First-principles data

| compound | symmetry | system | theory | spread of the onset of absorption between polarisations with spin-orbit coupling [eV] | absorption coefficient at 589 nm with spin-orbit coupling [per μm] | limiting solar efficiency of a film 500 nm thick with spin-orbit coupling [%] | electronic permittivity by independent particles with spin-orbit coupling | Abbe number with spin-orbit coupling |
|---|---|---|---|---|---|---|---|---|
| α-Bi2O2(SeO3) | Aem2 | gap: HSE06, wavelength: 589, thickness: 500 | r²SCAN with spin-orbit coupling, by independent particles and with the shift to HSE06's gap | 0.13 | 0 | 0.2 | 4.82 | 18.7 |